Computed values

| compound | space group | method | volume [Å³ per atom] |
|---|---|---|---|
| CdNSe3 | R-3 | r2SCAN+D3(BJ) | 21.0 |
| CrSnO2 | P63/mmc | r2SCAN+rVV10 | 13.1 |
| tetragonal ZnTiMg | #129 | HSE06 | 17.7 |
| orthorhombic Al3Ga2N5 | #44 | PET-OMat-S (machine-learned potential) | 11.1 |